crystal & symmetry & case & method & result \\
\hline
Cr1 Ge2 & P6222 & at the lattice parameters of CrSi2 & LAK & calculated band-gap energy 0.65 eV \\
Cu5 Ti1 & F-43m & under uniaxial strain of +1.5% in the [110] direction, other dimensions fixed & PBEsol & density of electronic states g(E) within roughly 0.2 eV on either side of the Fermi level 0.707 states/eV per atom; strain energy 2.191 meV per atom; uniaxial stress (tension positive) 3.701 GPa \\
C4H6N4O3Se2 & P-1 & at the lattice parameters of C4H6N4O3S2 & HSE06+D3(BJ) & calculated lowest direct band-gap energy E_dir 4.218 eV; hole effective mass mh* harmonically averaged over directions 3.933 m_e \\
pyrite-type SiN2 & - & (001) in-plane biaxial strain of +1.2% & PET-OMAD-S+D3(BJ) (machine-learned potential) & mean atomic volume 7.4 Å³ per atom \\